DFT results

SnCuLa$_3$Se$_7$ (space group #173), point defect Er$_{\mathrm{La}}$ by HSE06 (remark: 4f levels left out) → (2-/4-) transition level above the valence band 2.12 eV, (2-/4-) transition level below the conduction band 0.06 eV
ferroelectric orthorhombic HfO$_2$, Sr$_{\mathrm{Hf}}$-Y$_{\mathrm{Hf}}$ pair by HSE06 (remark: the host may rearrange around Sr_Hf–Y_Hf(+2); the host may rearrange around Sr_Hf–Y_Hf(+1)) → (2+/1+) double donor level above the valence band 0.41 eV, (2+/1+) double donor level below the conduction band 5.68 eV
Al$_2$SrO$_4$ (space group #4), point defect Cr$_{\mathrm{Al}}$, Wyckoff position 2a (0.22, 0.32, 0.71) by r²SCAN with HSE06 band edges → spectral width of the emission at room temperature (h⁺ capture, initial q = 0) 0.83 eV
3R-GaAgO$_2$, Ag diffusion via vacancies, ion charge: 1, path: the easiest by r²SCAN on a learned potential's paths → migration barrier 0.54 eV
ZnY$_2$S$_4$ (space group #62), point defect V$_{\mathrm{Y}}$ (q = 0), 4c site (0.23, 0.25, 0.49), under Y-rich conditions by r2SCAN → formation energy 9.66 eV
Ti2Pd2InBi (space group I-42d), (211) surface, ending in half a plane of TiIn over Pd and TiIn, from the bulk band edges by r2SCAN → ionization potential 4.37 eV
ordered Hf$_{0.5}$Ti$_{0.5}$N (space group #123), manganese dissolved at low concentration by r2SCAN (remark: it replaces Ti) → ΔH$_{soln}$ (at solute saturation) 0.03 eV, change in volume on solute incorporation 1.7 Å³ per solute atom, μ$_{solute}$ 3.9 Bohr magnetons
MgCa$_2$O$_3$ (space group #164), point defect V$_{\mathrm{Mg}}$, in the growth limit that most favours this defect by r²SCAN with HSE06 band edges → defect formation enthalpy with the Fermi energy at midgap 0.38 eV
Ca4N2S (space group Cmcm), (130) surface, ending in CaS over 2 Ca, from the bulk band edges by HSE06 → ionization potential 3.57 eV
LaPt5 (space group P6/mmm), (10-11) surface, ending in half a plane of Pt over Pt and LaPt2 by r2SCAN → work function φ 4.67 eV
InTiZrN(10-10) (space group #164), top layer In (out of ZrTiIn), then ZrTi (out of ZrTiIn) and 2 N by r2SCAN → outward displacement of the outermost In atoms relative to the slab centre -0.07 Å
Nb$_2$PTe$_2$ (space group #166) by r²SCAN+rVV10 → calculated single-layer band gap 0.00 eV
ordered Hf$_{0.5}$Zr$_{0.5}$O$_2$ (space group #2), point defect V$_{\mathrm{Hf}}$ (q = 0), under hafnium-rich conditions by r2SCAN → change in total magnetization 0.0 Bohr magnetons
ZnGeAs1.25P0.75 (space group I-42d), random alloy by HSE06 → gap from the valence-band maximum to the conduction-band edge at zone-boundary k = (0.5, 0.5, 0) 1.54 eV, energy of the lowest conduction band near the k-point (0.14, 0, 1) above the valence-band top 1.61 eV
Y$_4$GeO$_8$(010) (space group #62), top layer half a layer of O, then half a layer of Y, half a layer of Y, half a layer of O and O, from the bulk band edges by r2SCAN → ionization potential 4.98 eV
Ca2Cu (space group Pnma), (100) surface, ending in half a plane of Ca over half a plane of Ca and Cu by r²SCAN+rVV10 → surface formation energy 0.66 J m⁻²
TbCo2In (space group Pmma), (101) surface, ending in Co over In by r2SCAN → work function φ 4.18 eV
Cs$_2$In$_2$Te$_6$O$_{16}$(012) (space group #2), top layer O, then half a layer of Te, O, O and O, from the bulk band edges by r2SCAN → ionization potential 6.27 eV
Ga$_2$Ca$_2$O$_5$ (space group #46), point defect V$_{\mathrm{O}}$ (q = 0), 8c site (0.14, 0.07, 0.46), under O-rich conditions by r2SCAN → unrelaxed defect formation energy 5.17 eV, change in total magnetization 0.0 Bohr magnetons
HgCu$_2$SiSe$_2$S$_2$ (space group #42), point defect P$_{\mathrm{Si}}$, in the growth limit that most favours this defect by r²SCAN with HSE06 band edges → formation energy in the +1 charge state with the Fermi level at the valence band maximum 0.58 eV, formation energy in the 0 charge state with the Fermi level at the valence band maximum 1.88 eV, formation energy in the -1 charge state with the Fermi level at the valence band maximum 3.29 eV
β-Si$_3$N$_4$, point defect Na$_{\mathrm{Si}}$ by r²SCAN with HSE06 band edges → 0–0 transition energy for electron capture starting from charge state -2 3.16 eV, d$_{FC}$ (electron capture, initial charge state -2) 0.84 eV, mean phonon energy ħω for electron capture at q = -2 97 meV, S (Huang–Rhys, lower bound) for e⁻ capture at q = -2 8.6, configuration-coordinate crossing-point barrier for electron capture by the -2 charge state 1.60 eV, E$_{em}$ (radiative e⁻ capture, initial charge -2) 2.32 eV
GeTe (space group Pnma), Ge and Te on each other's sites, charge: 0 by r²SCAN+rVV10 → energy cost of swapping two nearby atoms 1.56 eV
zinc-blende ZnS (space group #216), V$_{\mathrm{S}}$-V$_{\mathrm{S}}$ pair by HSE06 → E$_b$ (energy cost of separating the pair) for V$_{\mathrm{S}}$ (q = +2) + V$_{\mathrm{S}}$ (q = +2) → (V$_{\mathrm{S}}$-V$_{\mathrm{S}}$) (q = +4) -1.68 eV, E$_b$ (energy cost of separating the pair) for V$_{\mathrm{S}}$ (q = 0) + V$_{\mathrm{S}}$ (q = +2) → (V$_{\mathrm{S}}$-V$_{\mathrm{S}}$) (q = +2) 0.40 eV, E$_b$ (energy cost of separating the pair) for V$_{\mathrm{S}}$ (q = 0) + V$_{\mathrm{S}}$ (q = 0) → (V$_{\mathrm{S}}$-V$_{\mathrm{S}}$) (q = 0) 0.35 eV, E$_b$ (energy cost of separating the pair) for V$_{\mathrm{S}}$ (q = -1) + V$_{\mathrm{S}}$ (q = -1) → (V$_{\mathrm{S}}$-V$_{\mathrm{S}}$) (q = -2) 0.80 eV
Pt$_3$YP(100) (space group #99), top layer Pt$_2$P, then YPt and, on the other side, top layer YPt, then Pt$_2$P by r2SCAN → mean surface energy γ 1.66 J m⁻², half the trace of the mean surface stress tensor (tensile positive) 2.3 N/m